compound & space group & functional & remark & enthalpy of formation [eV per atom] \\
\hline
Sn4Pb4C5Ge3 & P3m1 & PET-OMat-S (machine-learned potential) & doubtful: it includes the strain energy of another functional's geometry & 0.9 \\
ordered Hf0.25Ti0.75Si2 & No. 38 & PET-OMAD-S (machine-learned potential) & - & -0.7 \\
Ge2Pb5C5 & P3m1 & rev-vdW-DF2 & - & 1.4 \\
CaPbSn2O6 & P4/mmm & DFT (PBEsol) & - & -1.8 \\